CuCNTe in P63mc | PET-OMat-S (machine-learned potential) | bulk modulus 35 GPa